formula & symmetry & functional & result \\
\hline
FeCo2GeO6 & R3 & r²SCAN+U & electron mass m* in the basal (ab) plane 11 m_e \\
LaYNBr3 & C2/m & r²SCAN+rVV10 & electron effective mass along the b axis 1.1 m_e; effective mass of electrons at an angle of 8° to the crystallographic a axis 1.4 m_e; electron effective mass at 8° from c* 5.2 m_e \\
EuIBr & Pnma & r²SCAN+rVV10 & electron effective mass along the b axis 0.47 m_e; electron m* (∥ a) 0.50 m_e; electron effective mass along the c axis 0.57 m_e \\
scheelite-type Mo2TmNaO8 & I-4 & r2SCAN & electron mass m* in the basal (ab) plane 1.6 m_e; electron effective mass along the c axis 25 m_e \\